| compound | symmetry | theory | remark | result |
|---|---|---|---|---|
| palladium (Pd) | - | revPBE | doubtful | N(E) within ~0.4 eV of E_F 1.607 states/eV per atom |
| hexagonal tantalum diboride | - | PBEsol | - | elastic stiffness constant C13 208.5 GPa; elastic stiffness constant C33 489.1 GPa; elastic stiffness constant C44 227.1 GPa; ν_VRH 0.226; polycrystalline longitudinal sound velocity 6.995 km s⁻¹; transverse sound velocity v_t of the polycrystalline aggregate 4.165 km s⁻¹ |
| KYO2 | #166 | PBE | - | theoretical minimum vertical band gap 4.312 eV |
| Sc4Se3S | Pm-3m | SCAN | doubtful: it includes the strain energy of another functional's geometry | ΔH_f -1.83 eV per atom |